Simulation summary

Calculations on MgYCo4 (F-43m) with r²SCAN yield a volume of 14.4 Å3/atom.

Calculations on Ba2Ag5BiSe5S (Cm) with r²SCAN yield an enthalpy of formation of -0.86 eV atom⁻¹.

Calculations on Al4N3P (P-43m) (pressure: 16 GPa) with PBEsol yield a volume of 11.6 Å3/atom.

Calculations on Lu2PtAg (P4/mmm) with HISS yield a density of states within about 0.2 eV of the Fermi energy of 0.439 states/eV per atom and a mean Fermi velocity ⟨v_F⟩ of 8.118 10⁵ m/s.